crystal & space group & theory & result \\
\hline
InWO & P$\bar{3}$ & r2SCAN & mean atomic volume 17.2 A^3/atom \\
NbO(PO4) & C2/m & HSE06 & computed band-gap energy 4.52 eV \\
Sc$_2$Zr$_4$O$_8$Se$_2$S & P3m1 & r2SCAN+rVV10 & bulk elastic modulus 88 GPa \\
MgSc$_2$TaS$_6$ & Imma & r2SCAN & formation energy -1.77 eV per atom \\
MoRe$_4$C$_3$ & P$\bar{6}$m2 & r2SCAN & G 277 GPa; Young's modulus of elasticity 677 GPa \\
LaGa$_3$O$_6$ & I4$_1$/acd & r2SCAN & formation energy -2.42 eV per atom \\
WAs & Pnma & r2SCAN+rVV10 & crystal density 13.28 g/cm3; cohesive energy (E$_{coh}$) 5.72 eV per atom; DOS(E$_F$) 0.379 per eV per atom \\
HgAuBr$_3$ & Cm & AFQMC on cohesion (against r2SCAN+rVV10) & AFQMC correction to E$_{coh}$ -0.10 eV per atom \\
FrRaHgSb & F-43m & r2SCAN & crystal density 7.45 g/cm3; ΔE vs. competing phases 73 meV/atom \\
KBa$_2$SrCrTiRu$_2$O$_{12}$ & R3m & HSE06 & computed band-gap energy 1.47 eV \\
W$_5$O$_{12}$ & P2$_1$3 & HSE06 & computed band-gap energy 1.50 eV \\
ScNbMn$_4$ (20$\bar{2}$5) surface & R3m & r2SCAN+rVV10 & surface energy γ 2.31 J m⁻² \\